Computed values

compound; system; method; isotropic hyperfine parameter a for ¹¹B [MHz]; axial part b of the boron-11 hyperfine tensor (where A∥ = a + 2b) [MHz]; e²qQ/h for ¹¹B [MHz]; spin-up minus spin-down electron count in the atom's Voronoi cell [electrons]
zinc blende boron nitride; Mn replacing B, charge +1, spin 1/2, about D2d symmetry, nucleus: B with 4 N at 1.56 to 1.57 Å, 3.62 Å from the atom with the most spin, mean of 2 alike; DD-PBE0 on HSE06 geometries; 0.35; 0.63; -0.12; 0.000